r2SCAN with HSE06 band edges run on Li3O6SbZn2 (space group C2/m, no. 12), V_Li defect, Wyckoff site 2a, x = 0, y = 0, z = 0 (remark: further charges may be stable) finished: unpaired electrons (charge 0) = 1, unpaired electrons (charge -1) = 0.00
r2SCAN with HSE06 band edges run on Sr2In2O5 (space group C2/m), interstitial O finished: unpaired electrons (charge +1) = 1, unpaired electrons (charge 0) = 0.00, unpaired electrons (charge -1) = 1, unpaired electrons (charge -2) = 0.00
r2SCAN with HSE06 band edges run on N2SiSr (space group P2_1/c, no. 14), Fe_Sr defect finished: unpaired electrons (charge +1) = 5, unpaired electrons (charge 0) = 4, unpaired electrons (charge -1) = 3, unpaired electrons (charge -3) = 1
r2SCAN+rVV10 with HSE06 band edges run on CdSe2Zn (space group Pmn2_1, no. 31), V_Cd defect (remark: further charges may be stable) finished: unpaired electrons (charge +2) = 0.00, unpaired electrons (charge -1) = 1, unpaired electrons (charge -2) = 0.00